First-principles data

triclinic PdSeICl (P-1, triclinic), isolated sheet, 2L by HSE06 (remark: doubtful: the cells may differ in a second way, such as a distortion that only some of them made, so their differences needn't come from the stated change) -> electron affinity (EA) 4.6 eV
trigonal Nb₄Mo₅ (P-3m1, trigonal), neutral molybdenum vacancy defect (next to 1 Mo and 7 Nb), 36-site supercell by WC -> D(E) averaged from about 0.4 eV below to about 0.4 eV above EF 0.650 states/eV per atom
Cd3Hg3S4Te2 (P3m1), neutral S vacancy (site 1 of 4), 48-atom cell, from the pure elements by optPBE-vdW -> ΔEf 2.9 eV
tetragonal ordered Hf₁.₅Zr₀.₅Rh (110) surface (P4/mmm, tetragonal), 6.9 Å thick by BEEF-vdW -> theoretical energy band gap 0.0 eV
UPb2TeO8 (P21/c), neutral O vacancy (site 4 of 4), 24-atom cell, from the pure elements by PBEsol -> ΔEf 1.5 eV
orthorhombic Ca₃Cd₄ (Immm, orthorhombic) by HSE06 -> theoretical energy band gap 0.0 eV
trigonal CsMnBiCl₆ (P312, trigonal) by r2SCAN -> maximum atom-resolved spin moment 4.578 μB
hexagonal MgLa₃AlS₇ (P6₃, hexagonal) by r²SCAN+rVV10 -> ΔEf -2.2 eV/atom